wurtzite gallium nitride (space group P6$_{3}$mc, no. 186), vacancy-Al pair (Va$_\text{Ga}$–Al$_\text{Ga}$), charge -1, spin 1, about C1 symmetry, nucleus: Ga with 4 N at 1.92 to 1.95 Å, 1.93 Å from the atom with the most spin by r²SCAN on HSE06 geometries → ⁶⁹Ga quadrupole coupling constant -13.0 MHz, Voronoi atomic spin population ρ -0.005 electrons
InGaZnO4 (space group P2/m), Os on Ga's site, Ga and Zn ordered in rows, charge +2, spin 1/2, about Cs symmetry, nucleus: Ga with 4 O at 1.87 to 1.93 Å, 3.19 Å from the atom with the most spin by hybrid DFT (HSE06) → ⁶⁹Ga quadrupole coupling constant 11.3 MHz, EFG asymmetry parameter η 0.84, Voronoi atomic spin population ρ -0.001 electrons, s-orbital spin population in the atom's PAW sphere -0.001 electrons
monoclinic gallium oxide, H-N pair (H$_\text{i}$–N$_\text{O}$), charge +1, spin 1/2, on the O site with 3 Ga at a mean 1.87 Å, about C1 symmetry, nucleus: Ga with 3 O at 1.83 to 1.87 Å and 1 N at 1.89 Å, 1.89 Å from the atom with the most spin by hybrid DFT (HSE06) (remark: this charge is never the stable one) → ⁶⁹Ga quadrupole coupling constant 15.3 MHz, EFG asymmetry parameter η 0.38, Voronoi atomic spin population ρ -0.001 electrons, s-orbital spin population in the atom's PAW sphere -0.007 electrons, site-projected net spin of p character (PAW sphere) -0.010 electrons, atomic d spin population ρ$_{d}$ (PAW sphere) 0.009 electrons